Computed values

amorphous InGaZnO4, Zn atom (bonded to 6 O; to 4 O without the defect; 3.64 Å from the defect) at interstitial H (charge -1; as H on metal; nearest metals In at 1.8 Å, In at 1.9 Å, Ga at 3.1 Å, Ga at 3.2 Å and Zn at 3.4 Å) by LAK on r²SCAN geometries (remark: such values missed their lab check; a learned potential made the glass; usually not the lowest form at this charge; includes a lasting rearrangement of the glass) => ⁶⁷Zn NMR quadrupolar coupling parameter C_Q -12.4 MHz